Relaxed structures from a DFT study of these cases:
- interstitial O in Al4Ca (I4/mmm)
- interstitial O next to a vacancy of Ca in Al4Ca (I4/mmm)
- interstitial O next to a vacancy of Al in Al4Ca (I4/mmm)

They can include metastable forms and reference structures, such as a clean host or a free molecule. Learned potentials proposed many of the starting structures, and made any amorphous part.

A periodic cell (Al143Ca36O), relaxed in r2SCAN:
180
Lattice="-12.993 0 11.2034 0 12.993 11.2034 0 12.993 -11.2034" pbc="T T T"
Ca -0.01 12.993 -11.155
Al -0.018 10.824 -8.413
Al -2.165 12.993 -8.431
Al -0.018 15.162 -8.413
Al -4.33 12.993 -6.883
Al -0.001 12.993 -6.883
Ca -2.165 10.836 -5.614
Ca -2.165 15.15 -5.614
Al -4.341 12.993 -4.331
Al -2.165 8.633 -2.794
Al -4.327 10.834 -2.799
Al -0.004 10.834 -2.799
Al -6.522 12.993 -2.812
Al -2.165 12.993 -2.797
Al -4.327 15.152 -2.799
Al -0.004 15.152 -2.799
Al -2.165 17.353 -2.794
Al -2.165 6.411 -1.294
Al -6.484 10.835 -1.264
Al -2.165 10.809 -1.27
Al -6.484 15.151 -1.264
Al -2.165 15.177 -1.27
Al -2.165 19.574 -1.294
Ca -0.02 4.268 -0.041
Ca -4.325 8.642 0.006
Ca -0.006 8.642 0.006
Ca -8.656 8.673 -0.004
Ca -8.649 12.993 0
Ca -4.311 12.993 0.014
Ca -0.02 12.993 0.014
Ca -8.656 17.313 -0.004
Ca -4.325 17.344 0.006
Ca -0.006 17.344 0.006
Ca -0.02 21.718 -0.041
Al -2.165 2.207 1.215
Al -2.165 23.779 1.215
Al -6.499 6.476 1.266
Al -2.165 6.459 1.258
Al -10.83 10.837 1.269
Al -6.478 10.842 1.289
Al -2.165 10.819 1.282
Al -10.83 15.149 1.269
Al -6.478 15.143 1.289
Al -2.165 15.167 1.282
Al -6.499 19.51 1.266
Al -2.165 19.527 1.258
Al -4.313 2.169 2.791
Al -6.498 4.316 2.801
Al -2.165 4.306 2.811
Al -8.662 6.496 2.801
Al -4.331 6.471 2.785
Al 0 6.471 2.785
Al -2.165 8.632 2.782
Al -10.826 8.677 2.801
Al -6.503 8.653 2.783
Al -8.658 10.833 2.799
Al -4.317 10.867 2.835
Al -0.014 10.867 2.835
Al -10.81 12.993 2.812
Al -2.165 12.993 2.814
Al -4.317 15.119 2.835
Al -0.014 15.119 2.835
Al -8.658 15.153 2.799
Al -10.826 17.309 2.801
Al -6.503 17.333 2.783
Al -2.165 17.354 2.782
Al -8.662 19.489 2.801
Al -4.331 19.515 2.785
Al 0 19.515 2.785
Al -6.498 21.67 2.801
Al -2.165 21.68 2.811
Al -4.313 23.817 2.791
Al -6.426 12.993 2.852
Al -8.668 4.324 4.328
Al -4.339 4.321 4.336
Al -4.342 8.641 4.3
Al -12.985 8.672 4.336
Al -8.656 8.669 4.328
Al -8.635 12.993 4.334
Al -12.985 17.314 4.336
Al -8.656 17.317 4.328
Al -4.342 17.345 4.3
Al -8.668 21.662 4.328
Al -4.339 21.665 4.336
Al -4.272 12.993 4.464
Al -0.059 12.993 4.464
Ca -6.51 2.154 5.605
Ca -10.816 6.507 5.598
Ca -6.508 6.486 5.598
Ca -2.165 6.466 5.587
Ca -2.165 10.717 5.551
Ca -10.814 10.839 5.605
Ca -6.457 10.839 5.603
Ca -10.814 15.147 5.605
Ca -6.457 15.147 5.603
Ca -2.165 15.269 5.551
Ca -10.816 19.479 5.598
Ca -6.508 19.5 5.598
Ca -2.165 19.52 5.587
Ca -6.51 23.832 5.605
Al -4.32 8.617 6.849
Al -0.011 8.617 6.849
Al -4.32 17.369 6.849
Al -0.011 17.369 6.849
Al -8.674 4.323 6.876
Al -4.338 4.321 6.88
Al -12.986 8.672 6.88
Al -8.65 8.67 6.876
Al -12.983 12.993 6.873
Al -8.591 12.993 6.889
Al -12.986 17.314 6.88
Al -8.65 17.316 6.876
Al -8.674 21.663 6.876
Al -4.338 21.665 6.88
Al -3.816 12.993 7.068
Al -0.515 12.993 7.068
Al -6.34 12.993 8.32
Al -8.651 2.162 8.412
Al -10.838 4.32 8.401
Al -6.506 4.329 8.41
Al -12.99 6.509 8.397
Al -8.662 6.496 8.4
Al -4.334 6.484 8.397
Al -10.818 8.664 8.41
Al -6.485 8.673 8.401
Al -2.165 8.765 8.401
Al -8.673 10.831 8.412
Al -4.364 10.76 8.359
Al -10.802 12.993 8.392
Al -8.673 15.155 8.412
Al -4.364 15.226 8.359
Al -2.165 17.221 8.401
Al -10.818 17.322 8.41
Al -6.485 17.313 8.401
Al -12.99 19.477 8.397
Al -8.662 19.489 8.4
Al -4.334 19.502 8.397
Al -10.838 21.666 8.401
Al -6.506 21.657 8.41
Al -8.651 23.824 8.412
Al -2.165 11.228 9.766
Al -2.165 14.758 9.766
Al -10.823 2.128 9.916
Al -10.825 6.485 9.927
Al -6.499 6.508 9.927
Al -10.84 10.835 9.94
Al -6.501 10.865 9.916
Al -6.501 15.121 9.916
Al -10.84 15.151 9.94
Al -10.825 19.501 9.927
Al -6.499 19.478 9.927
Al -10.823 23.858 9.916
O -2.165 12.993 10.144
Ca -8.668 8.673 11.2
Ca -4.311 8.725 11.163
Ca -8.675 12.993 11.204
Ca -8.668 17.313 11.2
Ca -4.311 17.261 11.163
Ca -4.321 12.993 11.252
Al -10.825 6.476 12.47
Al -10.846 10.842 12.493
Al -6.494 10.837 12.473
Al -10.846 15.143 12.493
Al -6.494 15.149 12.473
Al -10.825 19.51 12.47
Al -10.821 8.653 13.987
Al -8.666 10.833 14.003
Al -6.514 12.993 14.016
Al -8.666 15.153 14.003
Al -10.821 17.333 13.987
Al -10.898 12.993 14.055
Al -12.982 8.641 15.503
Al -8.689 12.993 15.538
Al -12.982 17.345 15.503
Ca -10.867 10.839 16.807
Ca -10.867 15.147 16.807
Al -8.733 12.993 18.092
Al -10.984 12.993 19.523
Al -12.96 10.76 19.563
Al -12.96 15.226 19.563

A periodic cell (Al143Ca36O), relaxed in r2SCAN:
180
Lattice="-12.993 0 11.2034 0 12.993 11.2034 0 12.993 -11.2034" pbc="T T T"
Al -0.005 10.837 -8.404
Al -2.186 13.049 -8.403
Al -0.104 15.144 -8.448
Al -4.342 12.982 -6.854
Al -0.006 12.999 -6.876
Al -0.014 17.31 -6.892
Ca -2.177 15.147 -5.662
Ca -2.171 10.837 -5.613
Al -0.003 8.655 -4.334
Al -4.344 12.98 -4.314
Al 0.001 12.985 -4.33
Al -0.009 17.315 -4.341
Al -0.031 6.494 -2.815
Al -2.174 8.661 -2.806
Al -4.338 10.813 -2.793
Al -6.511 12.986 -2.793
Al -2.167 12.993 -2.802
Al -4.331 15.157 -2.802
Al -2.17 17.334 -2.804
O -1.065 3.266 -1.693
Al -2.195 6.519 -1.255
Al -6.502 10.822 -1.267
Al -2.163 10.826 -1.273
Al -6.498 15.161 -1.273
Al -2.158 15.166 -1.276
Al -2.164 19.51 -1.278
Ca -4.359 4.34 0.047
Ca -0.049 4.282 0.026
Ca -4.332 8.672 0.012
Ca -0.004 8.66 0.013
Ca -12.984 12.965 0.047
Ca -8.652 12.992 0.012
Ca -4.33 12.994 0.002
Ca 0 12.998 0
Ca -8.664 17.32 0.013
Ca -4.326 17.324 0
Ca -0.006 21.668 -0.007
Al -2.219 2.112 1.068
Al -6.499 6.5 1.275
Al -2.176 6.475 1.294
Al -10.824 10.825 1.275
Al -6.5 10.824 1.279
Al -2.162 10.82 1.275
Al -10.849 15.148 1.294
Al -6.504 15.162 1.275
Al -2.164 15.16 1.27
Al -6.494 19.481 1.283
Al -2.175 19.498 1.269
Al -2.174 23.841 1.287
Al -4.275 2.145 2.8
Al -2.18 4.227 2.755
Al -6.487 4.326 2.8
Al -8.662 6.502 2.796
Al -4.338 6.496 2.813
Al -0.007 6.499 2.809
Al -10.822 8.662 2.796
Al -6.491 8.66 2.808
Al -2.163 8.656 2.809
Al -8.664 10.833 2.808
Al -4.328 10.831 2.799
Al -0.008 10.843 2.817
Al -10.828 12.986 2.813
Al -6.493 12.996 2.799
Al -2.158 12.993 2.799
Al -8.668 15.161 2.809
Al -4.331 15.166 2.799
Al -10.825 17.317 2.809
Al -6.481 17.316 2.817
Al -2.174 17.329 2.796
Al -8.667 19.486 2.805
Al -4.328 19.474 2.815
Al -6.497 21.654 2.8
Al -2.167 21.664 2.799
Al -4.335 23.826 2.806
Al -8.652 4.333 4.322
Al -4.325 4.325 4.327
Al -12.991 8.672 4.322
Al -8.659 8.665 4.333
Al -4.326 8.67 4.335
Al 0 8.669 4.336
Al -8.654 12.998 4.335
Al -4.328 12.996 4.323
Al -8.655 17.324 4.336
Al -8.662 21.655 4.328
Al -4.333 21.656 4.327
Al -0.013 13.008 4.365
Al -4.316 17.311 4.365
Ca -6.487 2.16 5.59
Ca -10.821 6.503 5.577
Ca -6.493 6.496 5.607
Ca -2.169 6.486 5.587
Ca -10.828 10.831 5.607
Ca -6.495 10.829 5.597
Ca -2.163 10.844 5.629
Ca -10.838 15.155 5.587
Ca -6.48 15.161 5.629
Ca -2.151 15.173 5.597
Ca -10.835 19.482 5.607
Ca -6.488 19.481 5.604
Ca -2.164 19.488 5.601
Ca -6.5 23.817 5.605
Al -8.669 4.328 6.869
Al -4.339 4.332 6.874
Al -8.667 8.657 6.883
Al -4.33 8.671 6.882
Al -0.009 8.665 6.882
Al -8.653 12.994 6.882
Al -4.309 13.015 6.869
Al -0.071 13.067 6.943
Al -8.659 17.315 6.882
Al -4.257 17.253 6.943
Al -4.343 21.648 6.871
Al -8.666 21.651 6.874
Al -8.663 2.157 8.398
Al -10.83 4.3 8.389
Al -6.506 4.333 8.403
Al -8.675 6.486 8.411
Al -4.333 6.499 8.402
Al -10.838 8.649 8.411
Al -6.5 8.667 8.409
Al -2.171 8.697 8.419
Al -12.991 10.818 8.403
Al -8.657 10.824 8.409
Al -4.317 10.847 8.393
Al -0.007 10.84 8.398
Al -10.824 12.99 8.402
Al -6.477 13.007 8.393
Al -12.983 15.154 8.4
Al -8.627 15.153 8.419
Al -10.834 17.327 8.396
Al -6.484 17.317 8.398
Al -12.99 19.483 8.396
Al -8.644 19.486 8.403
Al -4.316 19.473 8.39
Al -10.831 21.673 8.403
Al -6.501 21.652 8.403
Al -8.665 23.816 8.403
Al -2.215 13.121 8.5
Al -4.203 15.109 8.5
Al -0.022 15.228 8.503
Al -2.096 17.302 8.503
Al -10.805 2.136 9.948
Al -10.853 6.471 9.927
Al -6.5 6.496 9.936
Al -10.828 10.824 9.936
Al -6.485 10.839 9.926
Al -2.164 10.895 9.934
Al -10.807 15.16 9.925
Al -6.429 15.16 9.934
Al -10.817 19.5 9.917
Al -6.478 19.489 9.929
Al -10.828 23.839 9.929
Ca -8.667 8.657 11.207
Ca -4.327 8.674 11.196
Ca -8.65 12.997 11.196
Ca -4.322 13.002 11.205
Ca -12.987 17.33 11.206
Ca -8.649 17.318 11.196
Ca -8.659 21.658 11.191
Al -10.837 6.487 12.479
Al -10.836 10.83 12.486
Al -6.497 10.827 12.474
Al -10.819 15.149 12.472
Al -6.476 15.15 12.49
Al -10.818 19.499 12.458
Al -10.831 8.657 14.008
Al -8.663 10.827 14.003
Al -10.843 12.996 14.019
Al -6.491 12.989 14.009
Al -12.988 15.15 14
Al -8.653 15.157 14.002
Al -10.8 17.331 13.974
Al -12.986 19.517 13.974
Al -8.661 12.991 15.531
Al -12.966 17.351 15.483
Ca -10.836 10.836 16.807
Ca -10.829 15.16 16.804
Al -12.987 17.33 18.007
Al -8.669 12.981 18.074
Al -10.844 13.008 19.594

A periodic cell (Al143Ca36O), relaxed in r2SCAN:
180
Lattice="-12.993 0 11.2034 0 12.993 11.2034 0 12.993 -11.2034" pbc="T T T"
Al -2.185 13.174 -8.612
Al -0.2 15.154 -8.649
Al -0.055 13.028 -6.978
Al -0.04 17.284 -6.991
Al -0.007 8.635 -6.859
Al -4.294 13.03 -6.938
Ca -2.171 10.839 -5.651
Ca -2.167 15.157 -5.747
Al -4.314 13.01 -4.375
Al -0.018 13.018 -4.399
Al -0.019 17.304 -4.41
Al -0.01 8.659 -4.309
Al -0.022 6.493 -2.758
Al -2.184 8.645 -2.791
Al -4.334 10.857 -2.814
Al -0.011 10.861 -2.828
Al -6.467 12.99 -2.814
Al -2.162 12.995 -2.823
Al -4.329 15.162 -2.823
Al -0.008 15.163 -2.83
Al -2.161 17.316 -2.83
Al -0.012 19.452 -2.831
Al -6.49 10.834 -1.266
Al -2.168 10.825 -1.279
Al -6.499 15.156 -1.279
Al -2.166 15.158 -1.278
Al -2.162 19.477 -1.272
O -1.208 3.123 -1.168
Al -2.213 6.492 -1.243
Ca -4.334 8.672 0.016
Ca -0.006 8.667 0.009
Ca -8.652 12.99 0.016
Ca -4.325 12.999 0.004
Ca -0.01 13.002 0.006
Ca -8.657 17.318 0.009
Ca -4.322 17.314 0.006
Ca -0.012 17.312 0.005
Ca -4.319 21.661 0.001
Ca -0.008 21.654 0.005
Ca -4.479 4.421 0.056
Ca -12.903 12.845 0.056
Al -2.074 2.257 0.326
Al -6.534 6.531 1.288
Al -2.17 6.496 1.302
Al -10.793 10.79 1.288
Al -6.482 10.842 1.284
Al -2.16 10.837 1.278
Al -10.828 15.153 1.302
Al -6.487 15.164 1.278
Al -2.161 15.163 1.28
Al -6.465 19.478 1.279
Al -2.159 19.485 1.289
Al -2.163 23.845 1.292
Al -4.15 2.146 2.591
Al -2.17 4.131 2.555
Al -6.533 4.344 2.801
Al -8.691 6.49 2.819
Al -4.349 6.515 2.801
Al -10.834 8.633 2.819
Al -6.504 8.684 2.822
Al -2.168 8.678 2.815
Al -12.98 10.791 2.801
Al -8.64 10.82 2.822
Al -4.319 10.852 2.821
Al -0.006 10.864 2.827
Al -10.809 12.975 2.801
Al -6.472 13.005 2.821
Al -2.163 13.003 2.828
Al -8.646 15.156 2.815
Al -4.321 15.161 2.828
Al -0.007 15.152 2.836
Al -10.786 17.35 2.794
Al -6.46 17.318 2.827
Al -2.172 17.317 2.836
Al -4.315 19.449 2.836
Al -8.617 19.494 2.823
Al -6.494 21.655 2.796
Al -2.168 21.662 2.808
Al -4.325 23.817 2.805
Al -0.01 19.435 2.851
Al -4.296 4.276 4.225
Al -8.688 4.324 4.345
Al -8.671 8.653 4.346
Al -4.334 8.677 4.339
Al -0.003 8.686 4.339
Al -8.647 12.99 4.339
Al -8.638 17.321 4.339
Al -4.338 21.644 4.329
Al -8.653 21.664 4.336
Al -4.322 13.002 4.375
Al -0.027 13.009 4.408
Al -4.315 17.297 4.408
Al -0.041 17.283 4.431
Ca -2.166 6.489 5.536
Ca -10.835 15.158 5.536
Ca -6.485 2.16 5.552
Ca -6.488 6.481 5.592
Ca -10.843 10.836 5.592
Ca -6.489 10.835 5.623
Ca -10.835 19.482 5.581
Ca -6.49 19.486 5.612
Ca -2.183 19.5 5.645
Ca -6.48 23.837 5.591
Ca -10.855 6.469 5.662
Ca -2.158 10.85 5.671
Ca -2.175 15.149 5.744
Ca -6.474 15.166 5.671
Al -4.306 4.313 6.805
Al -8.665 4.321 6.894
Al -8.659 8.665 6.887
Al -4.324 8.657 6.883
Al -8.667 13 6.883
Al -4.295 13.029 6.941
Al -8.667 17.326 6.885
Al -8.658 21.658 6.877
Al -4.342 21.677 6.872
Al -0.034 13.078 6.991
Al -0.091 17.233 7.011
Al -4.246 17.29 6.991
Al -8.679 2.147 8.412
Al -10.831 4.309 8.445
Al -6.463 4.32 8.375
Al -8.645 6.495 8.408
Al -4.315 6.464 8.377
Al -10.829 8.679 8.408
Al -6.49 8.655 8.412
Al -2.162 8.658 8.416
Al -8.669 10.834 8.412
Al -4.327 10.824 8.414
Al 0.001 10.826 8.413
Al -10.86 13.009 8.377
Al -6.5 12.997 8.414
Al -8.666 15.161 8.416
Al -10.865 17.312 8.372
Al -6.498 17.324 8.413
Al -8.682 19.494 8.408
Al -4.348 19.516 8.41
Al -10.823 21.635 8.408
Al -6.498 21.666 8.404
Al -8.651 23.819 8.404
Al -2.175 13.114 8.576
Al -4.21 15.149 8.576
Al -0.181 15.157 8.77
Al -2.167 17.143 8.77
Al -10.798 6.526 9.936
Al -6.474 6.476 9.928
Al -6.498 10.826 9.933
Al -2.166 10.84 9.94
Al -10.848 10.85 9.928
Al -10.84 15.162 9.931
Al -6.484 15.158 9.94
Al -10.854 19.463 9.933
Al -6.523 19.51 9.935
Al -10.807 23.794 9.935
Al -10.832 2.118 9.961
Ca -8.64 8.684 11.2
Ca -8.656 13.005 11.205
Ca -4.332 12.991 11.198
Ca -8.663 17.316 11.209
Ca -8.668 21.649 11.208
Ca -12.828 4.496 11.31
Al -10.763 6.561 12.497
Al -6.49 10.834 12.479
Al -10.839 10.859 12.483
Al -10.832 15.165 12.492
Al -6.472 15.161 12.495
Al -10.855 19.462 12.491
Al -12.967 6.538 13.997
Al -10.823 8.707 14.026
Al -8.662 10.83 14
Al -10.868 13.009 14.039
Al -6.5 12.999 14.008
Al -8.655 15.156 14.011
Al -10.882 17.314 14.054
Al -8.672 12.986 15.532
Ca -10.831 10.834 16.816
Ca -10.817 15.141 16.849
Al -12.991 8.657 18.089
Al -8.64 12.982 18.076
Al -10.801 12.976 19.613

A periodic cell (Al143Ca36O), relaxed in r2SCAN:
180
Lattice="-12.993 0 11.2034 0 12.993 11.2034 0 12.993 -11.2034" pbc="T T T"
Al -0.006 10.824 -8.396
Al -2.15 13.068 -8.428
Al -0.037 15.158 -8.391
Al -0.004 8.652 -6.874
Al -4.319 13.014 -6.887
Al -0.001 12.983 -6.866
Al -0.001 17.334 -6.866
Ca -2.154 15.158 -5.658
Ca -2.166 10.836 -5.613
Al -0.006 8.652 -4.325
Al -4.321 13.005 -4.339
Al -0.008 12.987 -4.324
Al -0.008 17.33 -4.324
Al -0.006 6.483 -2.814
Al -2.173 8.657 -2.798
Al -4.333 10.841 -2.806
Al -6.476 12.994 -2.804
Al -2.17 12.996 -2.801
Al -4.345 15.158 -2.792
Al -2.17 17.321 -2.801
Al -2.168 6.503 -1.255
Al -6.497 10.837 -1.266
Al -2.167 10.826 -1.27
Al -6.55 15.158 -1.282
Al -2.161 15.158 -1.27
Al -2.167 19.491 -1.27
Ca -0.025 4.359 -0.002
Ca -8.649 8.657 -0.003
Ca -4.33 8.665 0.008
Ca -0.003 8.674 0.008
Ca -8.702 13.007 -0.008
Ca -4.338 13.005 0.006
Ca -4.338 17.312 0.006
Ca -0.003 21.643 0.008
Ca -4.33 21.652 0.008
Al -2.072 2.165 1.091
Al -10.882 15.158 1.221
Al -6.476 6.477 1.268
Al -2.173 6.473 1.292
Al -10.835 10.818 1.276
Al -6.494 10.834 1.281
Al -2.167 10.832 1.281
Al -6.518 15.158 1.27
Al -2.168 15.158 1.283
Al -6.494 19.483 1.281
Al -2.167 19.484 1.281
Al -2.173 23.844 1.292
Al -4.257 2.165 2.731
Al -6.497 4.325 2.811
Al -2.15 4.256 2.776
Al -8.644 6.491 2.802
Al -4.33 6.487 2.81
Al -0.006 6.499 2.807
Al -10.826 8.655 2.806
Al -6.496 8.652 2.795
Al -2.166 8.658 2.8
Al -8.668 10.817 2.794
Al -4.33 10.849 2.816
Al -10.854 13.008 2.776
Al -6.49 13.001 2.811
Al -2.169 12.994 2.817
Al -8.708 15.158 2.768
Al -4.349 15.158 2.804
Al -10.854 17.309 2.776
Al -6.49 17.316 2.811
Al -2.169 17.323 2.817
Al -8.668 19.5 2.794
Al -4.33 19.468 2.816
Al -6.496 21.665 2.795
Al -2.166 21.659 2.8
Al -4.33 23.83 2.81
Al -8.661 4.342 4.346
Al -4.319 4.31 4.316
Al -8.658 8.656 4.331
Al -4.332 8.664 4.325
Al -0.004 8.672 4.329
Al -8.686 12.994 4.299
Al -8.686 17.323 4.299
Al -8.658 21.661 4.331
Al -4.332 21.653 4.325
Al -4.335 13.01 4.369
Al -4.335 17.307 4.369
Ca -2.142 15.158 5.537
Ca -6.487 2.165 5.584
Ca -10.832 6.492 5.608
Ca -6.488 6.488 5.605
Ca -2.166 6.488 5.59
Ca -10.839 10.814 5.596
Ca -6.5 10.832 5.584
Ca -2.165 10.85 5.612
Ca -10.862 15.158 5.579
Ca -6.53 15.158 5.641
Ca -10.839 19.503 5.596
Ca -6.5 19.484 5.584
Ca -2.165 19.467 5.612
Ca -6.488 23.829 5.605
Al -8.722 12.994 6.839
Al -8.722 17.323 6.839
Al -8.643 4.329 6.891
Al -4.321 4.319 6.864
Al -8.657 8.669 6.88
Al -4.333 8.653 6.87
Al -0.006 8.672 6.878
Al -4.347 13.084 6.945
Al -4.347 17.233 6.945
Al -8.657 21.648 6.88
Al -4.333 21.664 6.87
Al -8.759 2.165 8.434
Al -6.476 4.33 8.399
Al -10.807 4.361 8.404
Al -8.666 6.503 8.413
Al -4.333 6.482 8.398
Al -10.829 8.67 8.405
Al -6.489 8.653 8.411
Al -2.173 8.667 8.405
Al -12.986 10.825 8.409
Al -8.648 10.84 8.403
Al -4.316 10.82 8.377
Al -0.006 10.841 8.389
Al -2.114 12.899 8.37
Al -10.846 12.99 8.402
Al -6.587 12.953 8.357
Al -12.976 15.158 8.407
Al -8.601 15.158 8.375
Al -10.846 17.327 8.402
Al -6.587 17.363 8.357
Al -2.114 17.418 8.37
Al -12.986 19.492 8.409
Al -8.648 19.477 8.403
Al -4.316 19.497 8.377
Al -10.829 21.647 8.405
Al -6.489 21.664 8.411
Al -8.666 23.814 8.413
Al -3.564 15.158 8.482
Al -0.551 15.158 8.62
Al -11.082 2.165 9.846
Al -10.84 6.517 9.935
Al -6.497 6.487 9.937
Al -10.812 10.831 9.935
Al -6.466 10.829 9.925
Al -2.168 10.821 9.949
Al -10.762 15.158 9.918
Al -6.34 15.158 9.866
Al -10.812 19.486 9.935
Al -6.466 19.488 9.925
Al -10.84 23.8 9.935
O -4.517 15.158 9.983
Ca -8.702 4.317 11.196
Ca -8.649 8.667 11.2
Ca -12.981 13.001 11.21
Ca -8.611 13.012 11.182
Ca -0.025 12.965 11.201
Ca -4.266 13.104 11.165
Ca -4.266 17.213 11.165
Ca -12.981 17.316 11.21
Ca -8.611 17.305 11.182
Al -10.835 6.506 12.479
Al -10.812 10.835 12.48
Al -6.476 10.847 12.471
Al -10.799 15.158 12.47
Al -6.542 15.158 12.485
Al -10.812 19.482 12.48
Al -10.826 8.669 14.01
Al -12.985 10.84 14.004
Al -8.644 10.833 14.005
Al -10.821 12.999 14.008
Al -6.497 12.999 14.014
Al -12.974 15.158 13.994
Al -8.66 15.158 14.038
Al -10.821 17.318 14.008
Al -12.985 19.477 14.004
Al -12.982 12.999 15.544
Al -8.661 12.982 15.55
Al -12.982 17.318 15.544
Ca -10.832 10.832 16.812
Ca -10.79 15.158 16.813
Al -8.643 12.995 18.094
Al -12.968 13.095 18.108
Al -12.968 17.222 18.108
Al -10.807 12.963 19.608
